- rhombohedral RbLi2As (R-3m): MACE-MPA-0 (machine-learned potential) C44 5.90 GPa, Voigt-Reuss-Hill Poisson ratio ν_VRH 0.223
- KMg2Cd2Sb3 (R-3m): PET-OMat-S (machine-learned potential) C44 11.11 GPa, Voigt-Reuss-Hill Poisson ratio ν_VRH 0.275, longitudinal acoustic velocity (polycrystalline average) 3.152 km s⁻¹, isotropic aggregate VS 1.756 km s⁻¹, elastic Debye temperature θD 184.1 K
- trigonal Cd3Be3Se5Te (P3m1): PET-MAD-S 1.6 (machine-learned potential) C44 18.71 GPa, Voigt-Reuss-Hill Poisson ratio ν_VRH 0.315, longitudinal acoustic velocity (polycrystalline average) 4.031 km s⁻¹, isotropic aggregate VS 2.097 km s⁻¹, elastic Debye temperature θD 243.1 K
- tetragonal Co2HfGe2 (I4/mmm): PET-OMat-S (machine-learned potential) C44 70.23 GPa, Voigt-Reuss-Hill Poisson ratio ν_VRH 0.324, longitudinal acoustic velocity (polycrystalline average) 5.006 km s⁻¹, isotropic aggregate VS 2.557 km s⁻¹, elastic Debye temperature θD 349.6 K
- CoNiAg4 (P4/mmm): EAM (force field) C44 62.11 GPa, Voigt-Reuss-Hill Poisson ratio ν_VRH 0.342, longitudinal acoustic velocity (polycrystalline average) 4.237 km s⁻¹, isotropic aggregate VS 2.076 km s⁻¹, elastic Debye temperature θD 279.5 K
- tetragonal Ta4GeSi (I422): PET-OMat-S (machine-learned potential) C44 114.3 GPa, Voigt-Reuss-Hill Poisson ratio ν_VRH 0.287, longitudinal acoustic velocity (polycrystalline average) 5.016 km s⁻¹, isotropic aggregate VS 2.743 km s⁻¹, elastic Debye temperature θD 357.3 K
- Hf2CrIn (P4/mmm): PET-OMat-S (machine-learned potential) C44 47.54 GPa, Voigt-Reuss-Hill Poisson ratio ν_VRH 0.350, longitudinal acoustic velocity (polycrystalline average) 3.701 km s⁻¹, isotropic aggregate VS 1.778 km s⁻¹, elastic Debye temperature θD 221.8 K
- Nb3Mo5 (P4mm): DFT-PBEsol C44 76.36 GPa, Voigt-Reuss-Hill Poisson ratio ν_VRH 0.324, longitudinal acoustic velocity (polycrystalline average) 6.156 km s⁻¹, isotropic aggregate VS 3.141 km s⁻¹, elastic Debye temperature θD 415.2 K
- Hf2TaIn (P4/mmm): PET-OMat-S (machine-learned potential) C44 92.16 GPa, Voigt-Reuss-Hill Poisson ratio ν_VRH 0.325
- rhombohedral Sc2SnTe (R3m): PET-MAD-S 1.6 (machine-learned potential) C44 40.44 GPa, Voigt-Reuss-Hill Poisson ratio ν_VRH 0.330, longitudinal acoustic velocity (polycrystalline average) 3.983 km s⁻¹, isotropic aggregate VS 2.005 km s⁻¹, elastic Debye temperature θD 226.6 K
- SrCaCl2 (R-3m): DFT-HSE06 C44 7.26 GPa, Voigt-Reuss-Hill Poisson ratio ν_VRH 0.361, longitudinal acoustic velocity (polycrystalline average) 3.925 km s⁻¹, isotropic aggregate VS 1.833 km s⁻¹, elastic Debye temperature θD 183.8 K
- tetragonal Ti4IrCu3 (P4mm): MACE-MPA-0 (machine-learned potential) C44 73.13 GPa, Voigt-Reuss-Hill Poisson ratio ν_VRH 0.342, longitudinal acoustic velocity (polycrystalline average) 5.184 km s⁻¹, isotropic aggregate VS 2.539 km s⁻¹, elastic Debye temperature θD 346.8 K
- Hf2ZrTiN4 (P3m1): PET-OMAD-S (machine-learned potential) C44 126.0 GPa, Voigt-Reuss-Hill Poisson ratio ν_VRH 0.255, longitudinal acoustic velocity (polycrystalline average) 6.496 km s⁻¹, isotropic aggregate VS 3.725 km s⁻¹, elastic Debye temperature θD 554.9 K
- hexagonal V4ZnAlN2 (P-6m2): PET-OMat-S (machine-learned potential) C44 104.8 GPa, Voigt-Reuss-Hill Poisson ratio ν_VRH 0.238, longitudinal acoustic velocity (polycrystalline average) 7.063 km s⁻¹, isotropic aggregate VS 4.143 km s⁻¹, elastic Debye temperature θD 600.1 K
- tetragonal Rb2GeCl5Br (I4mm): PET-OMAD-S (machine-learned potential) C44 9.24 GPa, Voigt-Reuss-Hill Poisson ratio ν_VRH 0.256, longitudinal acoustic velocity (polycrystalline average) 2.603 km s⁻¹, isotropic aggregate VS 1.490 km s⁻¹, elastic Debye temperature θD 162.7 K
- rhombohedral In4PAs2Sb (R3m): MACE-MPA-0 (machine-learned potential) C44 16.31 GPa, Voigt-Reuss-Hill Poisson ratio ν_VRH 0.329, empirical-model Hv 2.911 GPa, longitudinal acoustic velocity (polycrystalline average) 3.819 km s⁻¹, isotropic aggregate VS 1.926 km s⁻¹, elastic Debye temperature θD 205.9 K
- rhombohedral SrPtZn2 (R-3m): PET-OMat-S (machine-learned potential) C44 17.16 GPa, Voigt-Reuss-Hill Poisson ratio ν_VRH 0.340, longitudinal acoustic velocity (polycrystalline average) 3.356 km s⁻¹, isotropic aggregate VS 1.653 km s⁻¹, elastic Debye temperature θD 195.6 K
- As2S2Se (R-3m): PET-MAD-S 1.6+D3(BJ) (machine-learned potential) C44 19.66 GPa, Voigt-Reuss-Hill Poisson ratio ν_VRH 0.272
- tetragonal SiGe13 (I-4m2): PET-OMat-S (machine-learned potential) C44 54.18 GPa, Voigt-Reuss-Hill Poisson ratio ν_VRH 0.198, empirical-model Hv 6.576 GPa, longitudinal acoustic velocity (polycrystalline average) 4.870 km s⁻¹, isotropic aggregate VS 2.989 km s⁻¹, elastic Debye temperature θD 342.1 K
- tetragonal HfZr2Al (P4/mmm): SevenNet-l3i5 (machine-learned potential) C44 34.85 GPa, Voigt-Reuss-Hill Poisson ratio ν_VRH 0.371, longitudinal acoustic velocity (polycrystalline average) 4.307 km s⁻¹, isotropic aggregate VS 1.953 km s⁻¹, elastic Debye temperature θD 238.0 K
- trigonal BaNiZnBr6 (P312): DFT-PBEsol C44 14.86 GPa, maximum local spin moment 1.374 μB, Voigt-Reuss-Hill Poisson ratio ν_VRH 0.342, longitudinal acoustic velocity (polycrystalline average) 3.200 km s⁻¹, isotropic aggregate VS 1.567 km s⁻¹, elastic Debye temperature θD 169.8 K
- rhombohedral Pb3CdS2Se2 (R-3m): MACE-MPA-0 (machine-learned potential) C44 24.26 GPa, Voigt-Reuss-Hill Poisson ratio ν_VRH 0.369, longitudinal acoustic velocity (polycrystalline average) 3.078 km s⁻¹, isotropic aggregate VS 1.403 km s⁻¹, elastic Debye temperature θD 157.4 K
- tetragonal Au2InGaTe4 (I-42m): DFT-PBEsol C44 23.90 GPa, Voigt-Reuss-Hill Poisson ratio ν_VRH 0.359, longitudinal acoustic velocity (polycrystalline average) 3.188 km s⁻¹, isotropic aggregate VS 1.496 km s⁻¹, elastic Debye temperature θD 159.4 K
- cubic CaYCuZn (F-43m): HSEsol C44 33.47 GPa, Voigt-Reuss-Hill Poisson ratio ν_VRH 0.271, longitudinal acoustic velocity (polycrystalline average) 4.340 km s⁻¹, isotropic aggregate VS 2.431 km s⁻¹, elastic Debye temperature θD 287.5 K
- cubic ZnAu3 (Pm-3m): DFT (LDA) C44 32.24 GPa, Voigt-Reuss-Hill Poisson ratio ν_VRH 0.438, longitudinal acoustic velocity (polycrystalline average) 3.471 km s⁻¹, isotropic aggregate VS 1.152 km s⁻¹, elastic Debye temperature θD 155.1 K
- tetragonal SrAg2GeSi (I4mm): PET-OMat-S (machine-learned potential) C44 41.69 GPa, Voigt-Reuss-Hill Poisson ratio ν_VRH 0.264, longitudinal acoustic velocity (polycrystalline average) 4.172 km s⁻¹, isotropic aggregate VS 2.363 km s⁻¹, elastic Debye temperature θD 282.3 K
- tetragonal MoNbO4 (P-421m): DFT-PBEsol C44 107.5 GPa, Voigt-Reuss-Hill Poisson ratio ν_VRH 0.313, longitudinal acoustic velocity (polycrystalline average) 8.190 km s⁻¹, isotropic aggregate VS 4.273 km s⁻¹, elastic Debye temperature θD 634.8 K
- tetragonal ZrTa2Mo (P4/mmm): EAM (force field) (remark: doubtful: it relaxed to a cell whose proportions differ from the given one's by over 8%) C44 83.68 GPa, Voigt-Reuss-Hill Poisson ratio ν_VRH 0.342, longitudinal acoustic velocity (polycrystalline average) 4.561 km s⁻¹, isotropic aggregate VS 2.237 km s⁻¹, elastic Debye temperature θD 284.4 K
- cubic CaLaPdAg (F-43m): DFT-PBEsol C44 22.26 GPa, unscreened plasma energy averaged over polarisation directions 4.579 eV, mean ρ0 × λ over crystal directions 12.76 10⁻¹⁶ Ω m², Voigt-Reuss-Hill Poisson ratio ν_VRH 0.345, longitudinal acoustic velocity (polycrystalline average) 3.650 km s⁻¹, isotropic aggregate VS 1.777 km s⁻¹
- tetragonal AgCu2AsSe4 (I-42m): MACE-MPA-0 (machine-learned potential) C44 16.17 GPa, Voigt-Reuss-Hill Poisson ratio ν_VRH 0.372, longitudinal acoustic velocity (polycrystalline average) 3.545 km s⁻¹, isotropic aggregate VS 1.601 km s⁻¹, elastic Debye temperature θD 187.5 K
- tetragonal Ba2WMoO8 (I-4): DFT-PBEsol C44 27.30 GPa, Voigt-Reuss-Hill Poisson ratio ν_VRH 0.323, longitudinal acoustic velocity (polycrystalline average) 4.100 km s⁻¹, isotropic aggregate VS 2.095 km s⁻¹, elastic Debye temperature θD 275.0 K
- tetragonal TaRh (P4/mmm): MACE-MPA-0 (machine-learned potential) C44 81.25 GPa, Voigt-Reuss-Hill Poisson ratio ν_VRH 0.360, longitudinal acoustic velocity (polycrystalline average) 4.698 km s⁻¹, isotropic aggregate VS 2.197 km s⁻¹, elastic Debye temperature θD 292.5 K